- Li3IrF7 (space group Cm): r2SCAN shifted to the HSE06 gap calculated optical absorption onset relative to Eg 0.04 eV, absorption threshold for vertical transitions at α = 10 μm⁻¹ 2.31 eV, α at 589 nm (direct transitions only) 0.00 per μm, limiting efficiency of a 0.5-micrometre-thick solar cell based on the direct absorption spectrum 6.6 %